Simulation summary

MgZr₃Pt₂AgAl₂ (Amm2) by GGA-PBEsol => formation energy -0.69 eV per atom
InPS₄ (I4̄) by r²SCAN => formation energy -0.51 eV per atom
ZnBr₂ (zinc(II) bromide) (P3̄m1) by DFT-LDA => formation energy -1.10 eV per atom; vs expt.: ZnBr2 (I41/acd): formation enthalpy = -1.1354 eV/atom (298.15 K)
HfTi₃Zn₄ (I4/mmm) by vdW-DF2 (remark: doubtful: it includes the strain energy of another functional's geometry) => formation energy -0.22 eV per atom
Ca₂Mg₃Cu (R3̄m) by r²SCAN => formation energy -0.06 eV per atom
1T-chromium ditelluride by DFT-LDA => formation energy -0.10 eV per atom
Sn₂GeSi₅ (P4̄2m) by GGA-PBEsol => formation energy 0.11 eV per atom
CsVTe₃ (C222₁) by HSE => formation energy -0.64 eV per atom